First-principles data

ZrS2 [R-3m] / hybrid DFT (HSE06) / calculated direct band gap 2.408 eV